Calculated properties

CoSi in P6$_{3}$/mmc, hexagonal | revPBE | calculated energy band gap 0.00 eV
AlSc$_{2}$N$_{3}$ in Immm, orthorhombic | PET-OMat-S (machine-learned potential) | mean atomic volume 10.6 Å3/atom
BaSeS in Cc, monoclinic | r²SCAN (remark: without LO-TO splitting) | maximum zone-center phonon frequency (no LO-TO splitting) 357 cm⁻¹
Sn$_{2}$GeTe$_{3}$ in P$\bar{3}$m1, trigonal | GGA-PBE | mean atomic volume 30.8 Å3/atom